Calculated properties

Formula, Case, Functional, Remark, ¹⁷O NMR quadrupolar coupling parameter C_Q [MHz]
amorphous Ga-Zn-O with Ga:Zn = 5:1, "O atom (bonded to 3 Ga; 3.11 Å from the defect) at an O vacancy holding one H (charge +1; as H on metal; the missing O was bonded to 3 Ga; nearest metals Ga at 1.8 Å, Ga at 2.1 Å, Ga at 2.9 Å, Ga at 3.1 Å and Ga at 3.7 Å)", HSE06 on r2SCAN geometries, such values missed their lab check; a learned potential made the glass; includes a lasting rearrangement of the glass, 5.31
amorphous In-Zn-O with In:Zn = 2:1, "O atom (bonded to 3 In and 2 Zn; to 2 In and 2 Zn without the defect; 3.44 Å from the defect) at interstitial H (charge -1; as a hydroxyl; nearest metals Zn at 2.5 Å, Zn at 2.6 Å, In at 2.7 Å, In at 2.8 Å and In at 2.9 Å)", HSE06 on r2SCAN geometries, "such values missed their lab check; a learned potential made the glass; metals trap two of the electrons, and in HSE06 such forms are almost never as stable as charge +1; includes a lasting rearrangement of the glass", -2.01
a-In–Ga–Zn–O with cation ratio In:Ga:Zn = 4:2:3, "O atom (bonded to 2 In and 1 Ga; 3.60 Å from the defect) at an O vacancy with one H 3.7 Å away (charge -1; as H on metal; the missing O was bonded to 1 In, 1 Ga and 2 Zn; the metals nearest to the vacant site are Zn at 1.6 Å, In at 2.0 Å, In at 2.2 Å, Zn at 2.3 Å and Ga at 3.0 Å)", HSE06 on r2SCAN geometries, "such values missed their lab check; a learned potential made the glass; it may ionize in a larger cell; metals trap two of the electrons, and in HSE06 such forms are almost never as stable as charge +1; the sign means little, as η is near 1", 5.29
amorphous Ga-Zn oxide (Ga:Zn = 1:5), "O atom (bonded to 1 Ga and 2 Zn; 2.87 Å from the defect) at an O vacancy holding one H (charge -1; as H on metal; the missing O was bonded to 1 Ga and 3 Zn; nearest metals Zn at 1.6 Å, Zn at 2.2 Å, Zn at 2.2 Å, Ga at 2.3 Å and Zn at 3.3 Å)", LAK on r2SCAN geometries, "such values missed their lab check; a learned potential made the glass; it may ionize in a larger cell; metals trap two of the electrons, and in HSE06 such forms are almost never as stable as charge +1", 4.45
amorphous In-Ga oxide (In:Ga = 1:2), "O atom (bonded to 1 In and 2 Ga at 1.82 to 2.10 Å), defect-free, quenched sample 5", LAK on r2SCAN geometries, such values missed their lab check; a learned potential made the glass, 5.77
amorphous In-Ga-O with In:Ga = 1:5, "O atom (bonded to 3 Ga; 3.51 Å from the defect) at interstitial H (charge +1; as a hydroxyl; nearest metals Ga at 2.4 Å, Ga at 2.5 Å, Ga at 2.6 Å, Ga at 3.0 Å and Ga at 3.4 Å)", LAK on r2SCAN geometries, such values missed their lab check; a learned potential made the glass, 4.35
amorphous Ga-Zn-O with Ga:Zn = 1:1, "O atom (bonded to 2 Ga and 1 Zn; 3.18 Å from the defect) at an O vacancy (charge 0; the missing O was bonded to 1 Ga and 3 Zn; nearest metals Zn at 1.5 Å, Zn at 1.6 Å, Zn at 1.9 Å, Ga at 1.9 Å and Zn at 3.7 Å)", LAK on r2SCAN geometries, such values missed their lab check; a learned potential made the glass, 5.67
am-Ga₂O₃, "O atom (bonded to 3 Ga; to 4 Ga without the defect; 2.35 Å from the defect) at an O vacancy (charge 0; the missing O was bonded to 4 Ga; nearest metals Ga at 2.0 Å, Ga at 2.1 Å, Ga at 2.3 Å, Ga at 2.3 Å and Ga at 3.1 Å)", LAK on r2SCAN geometries, such values missed their lab check; a learned potential made the glass, 4.29